Computed values

With rev-vdW-DF2, we obtain for Hf(CpH)(NH2)Cl adsorbed on Hf/N-terminated HfN(100) a minimum bond length from adsorbed-species hafnium to surface nitrogen of 2.15 angstrom, a shortest Hf_ads–Hf_surf distance of 3.13 angstrom, a minimum bond length from adsorbed-species carbon to surface hafnium of 2.53 angstrom, a minimum bond length from adsorbed-species chlorine to surface hafnium of 2.66 angstrom, a minimum bond length from adsorbed-species nitrogen to surface hafnium of 2.25 angstrom and a longest hafnium-carbon bond length in the adsorbate of 2.55 angstrom.